First-principles data

Ag1 Bi2 O6 P1 [#10] was studied in PBEsol+D3(BJ) (remark: doubtful: the gap is so narrow that the bands may be inverted), where its hole eff. mass (directional harmonic avg.) equals 1.469 m0.
Cl1 K2 Li1 O1 [#123] was studied in GGA-PBEsol (remark: doubtful), where its hole eff. mass (directional harmonic avg.) equals 1.942 m0.
indium tungsten nitride (InWN3) [#11] was studied in rev-vdW-DF2, where its hole eff. mass (directional harmonic avg.) equals 1.710 m0.
Within r2SCAN+SOC, indium gallium aluminum phosphide (InGa3Al2P6) [#8] is found to have a hole eff. mass (directional harmonic avg.) of 0.289 m0.
hafnium titanium sulfide (Hf3TiS8) [#12] was studied in r²SCAN, where its hole eff. mass (directional harmonic avg.) equals 0.282 m0.
C4 Cu1 Ga1 N2 P2 [#35] was studied in GGA-PBEsol, where its hole eff. mass (directional harmonic avg.) equals 1.833 m0 and its max. Γ phonon freq. (computed cell) equals 2260 cm-1.
Within PBEsol+D3(BJ), Cl2 I1 Li1 [#194] is found to have a hole eff. mass (directional harmonic avg.) of 0.775 m0.
Within GGA-PBEsol, Ag1 Ca1 O4 Sb1 [#82] is found to have a hole eff. mass (directional harmonic avg.) of 5.641 m0, a Hill-averaged shear modulus GH of 3.62 GPa, a modulus of elasticity (Hill average) of 10.53 GPa, a second-order elastic constant C11 of 57.76 GPa and a second-order elastic constant C12 of 46.80 GPa.
Within WC, calcium magnesium aluminum carbide (Ca2MgAl6C6) [#162] is found to have a hole eff. mass (directional harmonic avg.) of 0.489 m0.
cadmium mercury magnesium sulfide (Cd2HgMgS4) [#25] was studied in r²SCAN, where its hole eff. mass (directional harmonic avg.) equals 0.707 m0.
Li1 O1 Rb5 S1 Te1 [#99] was studied in r²SCAN (remark: doubtful), where its hole eff. mass (directional harmonic avg.) equals 2.160 m0.
Within r2SCAN+SOC, Al1 As1 Ga4 Sb4 [#119] is found to have a hole eff. mass (directional harmonic avg.) of 0.070 m0.
Within LAK, rubidium thallium iodide (Rb2TlI3) [#71] (remark: doubtful) is found to have a hole eff. mass (directional harmonic avg.) of 1.198 m0.
Ba1 Bi1 O6 Sr1 Ta1 [#8] was studied in GGA-PBEsol, where its hole eff. mass (directional harmonic avg.) equals 0.479 m0 and its max. Γ phonon freq. (computed cell) equals 752.5 cm-1.
Within r²SCAN, Na2HfF6 [P-62m] (remark: doubtful: two programs disagree under PBEsol) is found to have a hole eff. mass (directional harmonic avg.) of 5.406 m0.
Within HSE, Pb5ZnSe6 [C2/m] (remark: doubtful) is found to have a hole eff. mass (directional harmonic avg.) of 0.325 m0.